Computed values

r2SCAN run on ScSb₂O₄Cl (space group P4/mmm), keeping the LuSb₂O₄Cl lattice finished: elastic constant C33 = 85.38 GPa, elastic constant C44 = 22.74 GPa, Poisson's ratio (Hill average) = 0.253, longitudinal speed of sound in a polycrystal = 5.025 km/s, transverse speed of sound in a polycrystal = 2.890 km/s, elastic Debye temperature = 384.8 K
LDA run on Ga₂MnSbO₈ (space group Cmmm) finished: net magnetic moment = 0.2 μB/atom
LAK run on Al₄CO₄ (aluminum tetraoxycarbide) (space group Cmc2₁), +2% equibiaxial strain in (001), other strain components zero finished: calculated smallest direct gap = 4.316 eV
HSEsol run on WRu6Ti5 (space group Cmmm) finished: volume = 14 Å³/atom
LDA run on Cu₄AuRu (space group Pmmm) (remark: doubtful: it includes the strain energy of another functional's geometry) finished: formation energy = 0.2 eV/atom
GW (G₀W₀@r2SCAN) run on Ta₂NiCl₁₂ (space group P1̄), -3.6% [100] uniaxial strain finished: calculated band gap = 4.1 eV
PBEsol run on Zn₄Ag₅Ta (space group P4/mmm) finished: elastic constant C33 = 140.5 GPa, elastic constant C44 = 71.78 GPa, Poisson's ratio (Hill average) = 0.353, longitudinal speed of sound in a polycrystal = 4.143 km/s, transverse speed of sound in a polycrystal = 1.974 km/s, elastic Debye temperature = 265.1 K
PBEsol run on VWMoMn (space group P-43m) finished: volume = 14 Å³/atom
MACE-MPA-0 (machine-learned potential) run on SnPb₅S₆ (space group C2/m) finished: formation energy = -0.5 eV/atom
MACE-MPA-0 (machine-learned potential) run on SnAl₃IrY₃Ge (space group P6̄), +0.75% [112̄0] uniaxial strain finished: volume = 21 Å³/atom
PBEsol run on InNiSc₂O₆ (space group R3) finished: volume = 11 Å³/atom
LDA+U run on SnFeCaSrO₆ (space group F4̄3m) finished: calculated band gap = 0.0 eV